Task: estimate the r2SCAN result for an O atom (bonded to 2 In and 1 Zn; to 3 In and 1 Zn without the defect; 1.89 Å from the defect) at interstitial H (charge +1; as a hydroxyl; nearest metals Zn at 2.5 Å, Zn at 2.5 Å, In at 2.6 Å, In at 2.8 Å and In at 3.1 Å) in InGaZnO4 with an amorphous structure (remark: such values missed their lab check; a learned potential made the glass; includes a lasting rearrangement of the glass).
Answer: ¹⁷O C_Q 4.55 MHz and asymmetry ηQ of the quadrupole coupling tensor 0.58